First-principles data

At the r2SCAN level, ZnPd<sub>2</sub>CaSr (Imm2) shows a V<sub>zz</sub> at the Zn nucleus of 7.40 ×10²¹ V/m², a zinc electric field gradient (EFG) asymmetry parameter of 0.74, a modulus of the zinc nuclear quadrupole coupling e²Qq/h of 21.8 MHz and a highest pure quadrupole resonance frequency of zinc of 6.03 MHz. According to r2SCAN+rVV10, ZrPu<sub>2</sub>Rb<sub>3</sub>Se<sub>6</sub> (C2/m) has a V<sub>zz</sub> at the Zr nucleus of 0.97 ×10²¹ V/m², a zirconium electric field gradient (EFG) asymmetry parameter of 0.10, a modulus of the zirconium nuclear quadrupole coupling e²Qq/h of 4.12 MHz and a highest pure quadrupole resonance frequency of zirconium of 1.23 MHz. According to r2SCAN, ReTl<sub>2</sub>F<sub>7</sub> (C2/c) has a V<sub>zz</sub> at the Tl nucleus of 5.55 ×10²¹ V/m², a thallium electric field gradient (EFG) asymmetry parameter of 0.77, a V<sub>zz</sub> at the Re nucleus of -23.5 ×10²¹ V/m², a rhenium electric field gradient (EFG) asymmetry parameter of 0.39, a modulus of the rhenium nuclear quadrupole coupling e²Qq/h of 1103 MHz and a highest pure quadrupole resonance frequency of rhenium of 322 MHz. At the r2SCAN level, CoSr<sub>2</sub>B<sub>10</sub> (Pbam) shows a V<sub>zz</sub> at the Sr nucleus of 3.40 ×10²¹ V/m², a strontium electric field gradient (EFG) asymmetry parameter of 0.57, a modulus of the strontium nuclear quadrupole coupling e²Qq/h of 25.1 MHz, a highest pure quadrupole resonance frequency of strontium of 4.07 MHz, a V<sub>zz</sub> at the Co nucleus of -10.9 ×10²¹ V/m² and a cobalt electric field gradient (EFG) asymmetry parameter of 0.24. According to r2SCAN+rVV10, Ag3BO3 (P63/mmc) has a V<sub>zz</sub> at the O nucleus of 4.95 ×10²¹ V/m², an oxygen electric field gradient (EFG) asymmetry parameter of 0.18, a modulus of the oxygen nuclear quadrupole coupling e²Qq/h of 3.07 MHz and a highest pure quadrupole resonance frequency of oxygen of 0.914 MHz. According to r2SCAN, Y<sub>2</sub>Ca<sub>3</sub>Si<sub>3</sub>O<sub>12</sub> (Ia-3d) has a V<sub>zz</sub> at the Si nucleus of -1.94 ×10²¹ V/m², a silicon electric field gradient (EFG) asymmetry parameter of 0.00, a V<sub>zz</sub> at the O nucleus of 5.84 ×10²¹ V/m², an oxygen electric field gradient (EFG) asymmetry parameter of 0.26, a modulus of the oxygen nuclear quadrupole coupling e²Qq/h of 3.61 MHz and a highest pure quadrupole resonance frequency of oxygen of 1.07 MHz. According to r2SCAN, Pd<sub>6</sub>Ba<sub>2</sub>SiP (R-3m) has a V<sub>zz</sub> at the Ba nucleus of -4.71 ×10²¹ V/m², a barium electric field gradient (EFG) asymmetry parameter of 0.00, a modulus of the barium nuclear quadrupole coupling e²Qq/h of 26.9 MHz, a highest pure quadrupole resonance frequency of barium of 13.4 MHz, a V<sub>zz</sub> at the Si nucleus of -5.47 ×10²¹ V/m² and a silicon electric field gradient (EFG) asymmetry parameter of 0.00. According to r2SCAN, YMg4Cu2 (P42/mnm) has a V<sub>zz</sub> at the Y nucleus of 5.79 ×10²¹ V/m², an yttrium electric field gradient (EFG) asymmetry parameter of 0.32, a V<sub>zz</sub> at the Mg nucleus of -0.86 ×10²¹ V/m², a magnesium electric field gradient (EFG) asymmetry parameter of 0.16, a modulus of the magnesium nuclear quadrupole coupling e²Qq/h of 4.14 MHz and a highest pure quadrupole resonance frequency of magnesium of 1.24 MHz. According to r2SCAN, Zr4ZnAs (P4/mcc) has a V<sub>zz</sub> at the Zr nucleus of 5.30 ×10²¹ V/m², a zirconium electric field gradient (EFG) asymmetry parameter of 0.27, a modulus of the zirconium nuclear quadrupole coupling e²Qq/h of 22.5 MHz, a highest pure quadrupole resonance frequency of zirconium of 6.67 MHz, a V<sub>zz</sub> at the Zn nucleus of 2.43 ×10²¹ V/m² and a zinc electric field gradient (EFG) asymmetry parameter of 0.00. At the r2SCAN+rVV10 level, Sr4SbTe2Br (I4/mmm) shows a V<sub>zz</sub> at the Br nucleus of 0.48 ×10²¹ V/m², a bromine electric field gradient (EFG) asymmetry parameter of 0.00, a modulus of the bromine nuclear quadrupole coupling e²Qq/h of 3.59 MHz and a highest pure quadrupole resonance frequency of bromine of 1.79 MHz. According to r2SCAN, Al<sub>3</sub>Pd<sub>4</sub>MgLa<sub>2</sub> (P-4m2) has a V<sub>zz</sub> at the La nucleus of -5.01 ×10²¹ V/m², a lanthanum electric field gradient (EFG) asymmetry parameter of 0.46, a modulus of the lanthanum nuclear quadrupole coupling e²Qq/h of 25.0 MHz, a highest pure quadrupole resonance frequency of lanthanum of 5.23 MHz, a V<sub>zz</sub> at the Mg nucleus of 1.03 ×10²¹ V/m² and a magnesium electric field gradient (EFG) asymmetry parameter of 0.00. At the r2SCAN level, CaPtCuGa2 (I-4m2) shows a V<sub>zz</sub> at the Ca nucleus of -0.90 ×10²¹ V/m², a calcium electric field gradient (EFG) asymmetry parameter of 0.00, a modulus of the calcium nuclear quadrupole coupling e²Qq/h of 0.889 MHz, a highest pure quadrupole resonance frequency of calcium of 0.190 MHz, a V<sub>zz</sub> at the Cu nucleus of 1.57 ×10²¹ V/m² and a copper electric field gradient (EFG) asymmetry parameter of 0.00. According to r2SCAN, IrNb<sub>2</sub>Ti<sub>2</sub> (I4/mmm) has a V<sub>zz</sub> at the Ti nucleus of 0.03 ×10²¹ V/m², a V<sub>zz</sub> at the Nb nucleus of 4.15 ×10²¹ V/m², a niobium electric field gradient (EFG) asymmetry parameter of 0.00, a modulus of the niobium nuclear quadrupole coupling e²Qq/h of 32.1 MHz and a highest pure quadrupole resonance frequency of niobium of 5.36 MHz. According to r2SCAN, Cu<sub>2</sub>TaHfSi<sub>4</sub> (P4mm) has a V<sub>zz</sub> at the Hf nucleus of 2.31 ×10²¹ V/m², a hafnium electric field gradient (EFG) asymmetry parameter of 0.00, a modulus of the hafnium nuclear quadrupole coupling e²Qq/h of 189 MHz, a highest pure quadrupole resonance frequency of hafnium of 40.4 MHz, a V<sub>zz</sub> at the Ta nucleus of -8.66 ×10²¹ V/m² and a tantalum electric field gradient (EFG) asymmetry parameter of 0.00. At the r2SCAN+rVV10 level, C8H18N2NiS2 (Pc) shows a V<sub>zz</sub> at the Ni nucleus of -16.5 ×10²¹ V/m², a nickel electric field gradient (EFG) asymmetry parameter of 0.08, a modulus of the nickel nuclear quadrupole coupling e²Qq/h of 64.6 MHz and a highest pure quadrupole resonance frequency of nickel of 32.3 MHz. According to r2SCAN, NaMg2RuH7 (P63/mmc) has a V<sub>zz</sub> at the Na nucleus of -2.49 ×10²¹ V/m², a sodium electric field gradient (EFG) asymmetry parameter of 0.00, a modulus of the sodium nuclear quadrupole coupling e²Qq/h of 6.26 MHz, a highest pure quadrupole resonance frequency of sodium of 3.13 MHz, a V<sub>zz</sub> at the Mg nucleus of 0.46 ×10²¹ V/m² and a magnesium electric field gradient (EFG) asymmetry parameter of 0.00. According to r2SCAN+rVV10, NaIn5I6 (C2/m) has a V<sub>zz</sub> at the Na nucleus of 0.26 ×10²¹ V/m², a sodium electric field gradient (EFG) asymmetry parameter of 0.11, a modulus of the sodium nuclear quadrupole coupling e²Qq/h of 0.645 MHz and a highest pure quadrupole resonance frequency of sodium of 0.323 MHz. According to r2SCAN, Ag<sub>9</sub>Ge<sub>2</sub>O<sub>11</sub>N (P1) has a V<sub>zz</sub> at the N nucleus of -1.40 ×10²¹ V/m², a nitrogen electric field gradient (EFG) asymmetry parameter of 0.05, a modulus of the nitrogen nuclear quadrupole coupling e²Qq/h of 0.692 MHz and a highest pure quadrupole resonance frequency of nitrogen of 0.528 MHz. At the r2SCAN level, Zn<sub>2</sub>Rh<sub>5</sub>Zr (I4/mmm) shows a V<sub>zz</sub> at the Zn nucleus of -0.79 ×10²¹ V/m², a zinc electric field gradient (EFG) asymmetry parameter of 0.00, a modulus of the zinc nuclear quadrupole coupling e²Qq/h of 2.33 MHz and a highest pure quadrupole resonance frequency of zinc of 0.699 MHz. According to r2SCAN+rVV10, Bi<sub>6</sub>Y<sub>5</sub>Sr (C2/m) has a V<sub>zz</sub> at the Sr nucleus of 0.15 ×10²¹ V/m², a strontium electric field gradient (EFG) asymmetry parameter of 0.20, a modulus of the strontium nuclear quadrupole coupling e²Qq/h of 1.07 MHz and a highest pure quadrupole resonance frequency of strontium of 0.178 MHz. At the r2SCAN level, RhY<sub>3</sub>C<sub>4</sub> (Immm) shows a V<sub>zz</sub> at the Rh nucleus of 2.29 ×10²¹ V/m², a rhodium electric field gradient (EFG) asymmetry parameter of 0.04, a V<sub>zz</sub> at the C nucleus of -1.81 ×10²¹ V/m² and a carbon electric field gradient (EFG) asymmetry parameter of 0.96. According to r2SCAN, ScYTeSe (R3m) has a V<sub>zz</sub> at the Te nucleus of 5.74 ×10²¹ V/m², a tellurium electric field gradient (EFG) asymmetry parameter of 0.00, a V<sub>zz</sub> at the Se nucleus of -1.86 ×10²¹ V/m² and a selenium electric field gradient (EFG) asymmetry parameter of 0.00. According to r2SCAN, Y<sub>4</sub>Ge<sub>2</sub>N (I4/mmm) has a V<sub>zz</sub> at the Ge nucleus of -5.57 ×10²¹ V/m², a germanium electric field gradient (EFG) asymmetry parameter of 0.00, a modulus of the germanium nuclear quadrupole coupling e²Qq/h of 26.4 MHz, a highest pure quadrupole resonance frequency of germanium of 4.40 MHz, a V<sub>zz</sub> at the N nucleus of 3.93 ×10²¹ V/m² and a nitrogen electric field gradient (EFG) asymmetry parameter of 0.00. At the r2SCAN level, HgSbF<sub>6</sub> (P4<sub>2</sub>/mcm) shows a V<sub>zz</sub> at the Sb nucleus of 1.34 ×10²¹ V/m², an antimony electric field gradient (EFG) asymmetry parameter of 0.12, a modulus of the antimony nuclear quadrupole coupling e²Qq/h of 17.5 MHz and a highest pure quadrupole resonance frequency of antimony of 5.25 MHz. At the r2SCAN level, Ti<sub>12</sub>Bi<sub>15</sub>SrO<sub>48</sub> (P1) shows a V<sub>zz</sub> at the Sr nucleus of 3.37 ×10²¹ V/m², a strontium electric field gradient (EFG) asymmetry parameter of 0.35, a modulus of the strontium nuclear quadrupole coupling e²Qq/h of 24.8 MHz and a highest pure quadrupole resonance frequency of strontium of 4.10 MHz. According to r2SCAN, Ga<sub>3</sub>Ni<sub>2</sub>Y (Cmcm) has a V<sub>zz</sub> at the Y nucleus of -4.52 ×10²¹ V/m², an yttrium electric field gradient (EFG) asymmetry parameter of 0.12, a V<sub>zz</sub> at the Ni nucleus of -1.43 ×10²¹ V/m², a nickel electric field gradient (EFG) asymmetry parameter of 0.23, a modulus of the nickel nuclear quadrupole coupling e²Qq/h of 5.59 MHz and a highest pure quadrupole resonance frequency of nickel of 2.82 MHz. According to r2SCAN+U, Fe<sub>2</sub>YSr<sub>3</sub>O<sub>8</sub> (Cm) has a V<sub>zz</sub> at the Y nucleus of -10.6 ×10²¹ V/m² and an yttrium electric field gradient (EFG) asymmetry parameter of 0.61. At the r2SCAN+rVV10 level, Rb<sub>4</sub>AsH (C2/c) shows a V<sub>zz</sub> at the As nucleus of 5.30 ×10²¹ V/m², an arsenic electric field gradient (EFG) asymmetry parameter of 0.24, a modulus of the arsenic nuclear quadrupole coupling e²Qq/h of 39.8 MHz, a highest pure quadrupole resonance frequency of arsenic of 20.1 MHz, a V<sub>zz</sub> at the H nucleus of -0.015 ×10²¹ V/m² and a hydrogen electric field gradient (EFG) asymmetry parameter of 0.80. At the r2SCAN level, Mg8In5Ga (I-4) shows a V<sub>zz</sub> at the Ga nucleus of 9.20 ×10²¹ V/m², a gallium electric field gradient (EFG) asymmetry parameter of 0.00, a modulus of the gallium nuclear quadrupole coupling e²Qq/h of 38.0 MHz and a highest pure quadrupole resonance frequency of gallium of 19.0 MHz. According to r2SCAN, Ir<sub>3</sub>Co<sub>2</sub> (R-3m) has a V<sub>zz</sub> at the Co nucleus of -1.25 ×10²¹ V/m², a cobalt electric field gradient (EFG) asymmetry parameter of 0.00, a modulus of the cobalt nuclear quadrupole coupling e²Qq/h of 12.7 MHz and a highest pure quadrupole resonance frequency of cobalt of 2.73 MHz. According to r2SCAN+rVV10, ScH<sub>2</sub>Cl<sub>3</sub> (P6<sub>3</sub>/mmc) has a V<sub>zz</sub> at the Sc nucleus of -1.76 ×10²¹ V/m², a scandium electric field gradient (EFG) asymmetry parameter of 0.00, a modulus of the scandium nuclear quadrupole coupling e²Qq/h of 9.38 MHz, a highest pure quadrupole resonance frequency of scandium of 2.01 MHz, a V<sub>zz</sub> at the H nucleus of 3.26 ×10²¹ V/m² and a hydrogen electric field gradient (EFG) asymmetry parameter of 0.00. According to r2SCAN, AmCrS<sub>3</sub> (Pnma) has a V<sub>zz</sub> at the Cr nucleus of -2.03 ×10²¹ V/m², a chromium electric field gradient (EFG) asymmetry parameter of 0.83, a modulus of the chromium nuclear quadrupole coupling e²Qq/h of 7.37 MHz and a highest pure quadrupole resonance frequency of chromium of 4.08 MHz.